Calculated properties

Formula  Space group  Case  Theory  Remark  Result
alpha-alumina  -  silicon–hydrogen defect pair (Si_Al–H_i), spin state with total moment 1 μB for defect charge +1 and 0 μB for defect charge 0, metastable form of the defect at charge +1  HISS  one charge is never the lowest (negative U); such values missed their lab check  Eem for electron capture at q = +1 (vertical, if radiative) 1.67 eV; vertical optical ionization energy, electron to the conduction band, initial charge state 0 7.21 eV; vertical emission energy for radiative hole capture at charge state 0 2.23 eV; vertical photoionisation energy for hole release from charge state +1 7.78 eV
boron nitride (BN)  F-43m  manganese-on-boron substitution (Mn_B), spin state with total moment 1 μB for defect charge +1 and 2 μB for defect charge 0, metastable form of the defect at charge 0  hybrid DFT (HSE06)  a lower electronic state was found; such energies were too low in their lab check  Eem for electron capture at q = +1 (vertical, if radiative) 2.85 eV; vertical optical ionization energy, electron to the conduction band, initial charge state 0 4.16 eV; vertical emission energy for radiative hole capture at charge state 0 1.63 eV; vertical photoionisation energy for hole release from charge state +1 2.93 eV
monoclinic HfO2  P21/c  Sr on Hf's site next to a vacancy of O, on the O site with 3 Hf neighbours at a mean 2.08 Å, net spin 0 μB at charge 0 and 1 μB at charge -1  HISS  such values missed their lab check  Eem for electron capture at q = 0 (vertical, if radiative) 0.11 eV; vertical optical ionization energy, electron to the conduction band, initial charge state -1 2.98 eV
monoclinic gallium oxide  -  oxygen self-interstitial (O_i), net magnetization 1 μB (q = +1), 0 μB (q = 0)  HISS  the host also self-traps holes; such values missed their lab check  vertical emission energy for radiative hole capture at charge state 0 0.30 eV; vertical photoionisation energy for hole release from charge state +1 3.88 eV
ordered Hf0.5Zr0.5O2  Pc  fluorine–hydrogen defect pair (F_O–H_i), O site, 1 Hf + 2 Zr neighbours at a mean 2.11 Å, net moment 1 μB at charge +1 and 0 μB at charge 0, metastable form at charge +1  hybrid DFT (HSE06)  one charge is never the lowest (negative U); such energies were too low in their lab check  Eem for electron capture at q = +1 (vertical, if radiative) 1.78 eV; vertical optical ionization energy, electron to the conduction band, initial charge state 0 5.24 eV
silicon (Si)  -  arsenic–nickel defect pair (As_Si–Ni_i), net magnetization 0 μB (q = +1), 1 μB (q = 0)  hybrid DFT (HSE06)  the pair isn't bound at some charges; depends on the cell's size; such energies were too low in their lab check  vertical emission energy for radiative hole capture at charge state 0 1.10 eV; vertical photoionisation energy for hole release from charge state +1 1.12 eV
monoclinic zirconia  -  silver-on-zirconium substitution (Ag_Zr), spin state with total moment 1 μB for defect charge +2 and 0 μB for defect charge +1, metastable form of the defect at charge +1  DFT (r2SCAN)  the same atoms are lower as another defect; one charge would lose its carrier to a band; such energies were too low in their lab check  Eem for electron capture at q = +2 (vertical, if radiative) 3.56 eV
bixbyite indium oxide  Ia-3  arsenic-on-oxygen substitution (As_O), spin state with total moment 0 μB for defect charge +5 and 1 μB for defect charge +4, metastable form of the defect at charge +5  DD-r²SCAN  it has rearranged away from the named sites; one charge is never the lowest (negative U); an unsure charge correction; the host also self-traps holes; such values missed their lab check  vertical emission energy for radiative hole capture at charge state +4 0.30 eV
beta-Si3N4  P63/m  B on Si's site next to C on N's site, on the N site with 3 Si neighbours at a mean 1.73 Å, net spin 0 μB at charge 0 and 1 μB at charge -1  DFT (r2SCAN)  such energies were too low in their lab check  Eem for electron capture at q = 0 (vertical, if radiative) 1.13 eV; vertical optical ionization energy, electron to the conduction band, initial charge state -1 4.67 eV; vertical emission energy for radiative hole capture at charge state -1 0.32 eV; vertical photoionisation energy for hole release from charge state 0 3.86 eV
hafnon (hafnium silicate)  -  cobalt-on-hafnium substitution (Co_Hf), net magnetization 4 μB (q = -1), 3 μB (q = -2)  DD-r²SCAN  such values missed their lab check  Eem for electron capture at q = -1 (vertical, if radiative) 4.43 eV; vertical optical ionization energy, electron to the conduction band, initial charge state -2 6.56 eV; vertical emission energy for radiative hole capture at charge state -2 2.03 eV; vertical photoionisation energy for hole release from charge state -1 4.15 eV
zincblende silicon carbide  -  vanadium-on-silicon substitution, net magnetization 1 μB (q = 0), 2 μB (q = -1)  HISS  such values missed their lab check  Eem for electron capture at q = 0 (vertical, if radiative) 0.22 eV; vertical optical ionization energy, electron to the conduction band, initial charge state -1 1.06 eV; vertical emission energy for radiative hole capture at charge state -1 1.69 eV; vertical photoionisation energy for hole release from charge state 0 2.53 eV
gallium nitride (GaN)  -  lithium–magnesium defect pair (Li_Ga–Mg_Ga), spin state with total moment 1 μB for defect charge 0 and 2 μB for defect charge -1, metastable form of the defect at charge 0  hybrid DFT (HSE06)  may be a broken-symmetry spin state; such energies were too low in their lab check  Eem for electron capture at q = 0 (vertical, if radiative) 2.20 eV; vertical photoionisation energy for hole release from charge state 0 1.01 eV